* CaIrPd [Imma]: DFT (r2SCAN) states at the Fermi level 0.48 per eV per atom
* BaYNi₂P₂ [P3̄m1]: DFT (r2SCAN) states at the Fermi level 0.32 per eV per atom
* Sc₃IrGa₃Sn₂ [P6̄2m]: DFT (r2SCAN) states at the Fermi level 0.26 per eV per atom
* Rb2TlTeS [P21/m]: r²SCAN+rVV10 states at the Fermi level 0.12 per eV per atom
* Mn₅Te₈ [P3̄m1]: r²SCAN+rVV10 states at the Fermi level 0.37 per eV per atom
* Ir5Ga4Al [P4/mmm]: DFT (r2SCAN) states at the Fermi level 0.36 per eV per atom
* NbNi3Ga2 [P4/mmm]: DFT (r2SCAN) states at the Fermi level 0.68 per eV per atom
* TmNi₄Au [F4̄3m]: DFT (r2SCAN) states at the Fermi level 0.85 per eV per atom
* V₄Mn₅Si [P4/mmm]: DFT (r2SCAN) states at the Fermi level 0.38 per eV per atom
* Rb₃Ag₂PdBr₉ [P3̄m1]: r²SCAN+rVV10 states at the Fermi level 0.22 per eV per atom
* Ba₂Zr₂O₅ [Imma]: DFT (r2SCAN) states at the Fermi level 0.045 per eV per atom
* Pd6AuBi [P4/mmm]: DFT (r2SCAN) states at the Fermi level 0.69 per eV per atom
* NaPt₅Ge₂ [Immm]: DFT (r2SCAN) states at the Fermi level 0.32 per eV per atom
* Ca₉In₄ [I4/m]: DFT (r2SCAN) states at the Fermi level 0.80 per eV per atom
* Ba4AgIn [C2/c]: DFT (r2SCAN) states at the Fermi level 0.86 per eV per atom
* YMg₇ [I4/mmm]: DFT (r2SCAN) states at the Fermi level 0.48 per eV per atom
* TiRhPt6 [P4/mmm]: DFT (r2SCAN) states at the Fermi level 1.07 per eV per atom
* ZrMn₆Fe₆ [Cm]: DFT (r2SCAN) states at the Fermi level 0.52 per eV per atom
* La2Pd6AsP [Pmmn]: DFT (r2SCAN) states at the Fermi level 0.37 per eV per atom
* V₃Ni₄Si₄ [Immm]: DFT (r2SCAN) states at the Fermi level 0.38 per eV per atom
* CuZnAl [Imm2]: DFT (r2SCAN) states at the Fermi level 0.20 per eV per atom
* SrTiNi₂ [P4/mmm]: DFT (r2SCAN) states at the Fermi level 0.68 per eV per atom
* MgNi₂Pt₉ [P4/mmm]: DFT (r2SCAN) states at the Fermi level 1.04 per eV per atom
* Mn₂Rh₄Ir₃ [C2/m]: DFT (r2SCAN) states at the Fermi level 0.94 per eV per atom
* Dy₃Cu₄Sn₄ [Immm]: DFT (r2SCAN) states at the Fermi level 0.19 per eV per atom
* Zr6AsS2 [Pnnm]: DFT (r2SCAN) states at the Fermi level 0.65 per eV per atom
* RhAuIn2 [P4/mmm]: DFT (r2SCAN) states at the Fermi level 0.47 per eV per atom
* Sc2Pd4InSn [R-3m]: DFT (r2SCAN) states at the Fermi level 0.47 per eV per atom
* D022 TaNi₃ [I4/mmm]: DFT (r2SCAN) states at the Fermi level 0.36 per eV per atom
* HfTaFe₄ [F4̄3m]: DFT (r2SCAN) states at the Fermi level 0.57 per eV per atom
* Rb₄Y₃PaSe₈ [R3̄m]: r²SCAN+rVV10 states at the Fermi level 0.40 per eV per atom
* Y5ZnGa2 [I4/mcm]: DFT (r2SCAN) states at the Fermi level 0.73 per eV per atom